r2SCAN+rVV10 predicts that bare buckled-dimer Si(100), p(2×2) cell, following HF adsorption to 3.4 × 10¹⁴ molecules cm⁻² (1.18 nm² cell) (remark: this method missed its lab check on level shifts) has a valence band edge of the slab, referenced to the vacuum level of -5.95 eV and a conduction band minimum of the slab relative to vacuum of -4.61 eV.
r2SCAN+rVV10 gives a neutral Sn atom on Si's site in clean Si(001)-2×1, with its top layer of P (2.36 nm² cell) (remark: its k-points omit Γ, so the gap may be too wide) a highest occupied level of the slab (with Sn in the second atomic layer, relative to vacuum) of -5.83 eV, a lowest unoccupied level of the slab (with Sn in the second atomic layer, relative to vacuum) of -4.63 eV, a highest occupied level of the slab (with Sn in the third atomic layer (between the dimer rows), relative to vacuum) of -5.82 eV and a lowest unoccupied level of the slab (with Sn in the third atomic layer (between the dimer rows), relative to vacuum) of -4.65 eV.
r2SCAN+rVV10 predicts that the etch step (*O)3SiCl + HF(g) + H2O(g) → (*O)2SiClF + *OH + H2O(g) (HF breaking the Si-O back bond, with H2O as the proton's relay) on α-cristobalite SiO2(101) with 4.9 single silanols per nm² (1.63 nm² cell) has an E_HOMO − E_vac of the slab before reaction of -8.23 eV, an E_LUMO − E_vac of the slab before reaction of -1.58 eV and an outward dipole moment of the cell at the TS relative to the unreacted surface of 0.25 e Å.
r2SCAN+rVV10 gives hydroxylated anatase TiO₂(001), with 4.7 terminal OH per nm², after replacing 3.1 OH per nm² by F (1.28 nm² cell) (remark: a rebuilt layer, which a real surface needn't reach) a valence band edge of the slab, referenced to the vacuum level of -8.63 eV and a conduction band minimum of the slab relative to vacuum of -5.81 eV.
r2SCAN+rVV10 gives the etch step (*Ge)2(*GeH)GeH + HF(g) + H2O(g) → (*Ge)2(*GeH)GeF + H2(g) + H2O(g) (HF replacing H, with H2O as the proton's relay) on Ge(100)-(2×1), with one H on each dimer atom (1.28 nm² cell) (remark: its k-points omit Γ, so the gap may be too wide) an E_HOMO − E_vac of the slab before reaction of -4.92 eV, an E_LUMO − E_vac of the slab before reaction of -3.54 eV and a highest occupied eigenvalue of the reacted slab, referenced to the vacuum level, with no gas-phase products present of -5.22 eV.
r2SCAN+rVV10 gives the etch step (*GeH)(*Si)2SiH + HF(g) → (*GeH)(*Si)SiHF + *SiH (HF breaking the Si-Si back bond) on hydrogen-passivated Si₀.₅Ge₀.₅(100)-2×1 surface with a single H bonded to every dimer atom (at the Si that starts bonded to H at 1.49, Si at 2.35, Si at 2.36 and Ge at 2.46 Å, whose 2.36 Å bond breaks, 1.22 nm² cell) (remark: its k-points omit Γ, so the gap may be too wide; one random arrangement of the alloy) an E_HOMO − E_vac of the slab before reaction of -5.06 eV and an E_LUMO − E_vac of the slab before reaction of -3.38 eV.
r2SCAN+rVV10 gives the reaction NH2* + H* → NH3(g) (recombinative desorption) at an adatom and the nearest rest atom (N-H and Al-NH2) on otherwise H-covered AlN(0001)-2×2 with N adatoms (1.00 nm² cell) (remark: its k-points omit Γ, so the gap may be too wide) an E_HOMO − E_vac of the slab before the reaction step of -5.77 eV, a vacuum-referenced LUMO level of the slab prior to the reaction of -1.88 eV and an E_HOMO (slab, vs. vacuum, after reaction, any gas product removed) of -4.96 eV.
r2SCAN+rVV10 gives the etch step (*N)SnF3 + HF(g) + H2O(g) → *NH + H2O(g) + SnF4(g) (HF breaking the last Sn-N back bond, with H2O as the proton's relay; once the site has reacted with 2 HF; Sn in place of the reacting Si atom; the site also has a dative bond to *NH; the site also has a dative bond to *NH2) on NH₂/NH-terminated β-Si₃N₄(0001) (6.0 NH₂/nm², 6.0 NH/nm²) (1.50 nm² cell) an E_HOMO − E_vac of the slab before reaction of -5.31 eV, an E_LUMO − E_vac of the slab before reaction of -1.22 eV, a highest occupied eigenvalue of the reacted slab, referenced to the vacuum level, with no gas-phase products present of -4.52 eV and an E_LUMO of the reacted slab (E_vac = 0, any gas product removed) of -0.64 eV.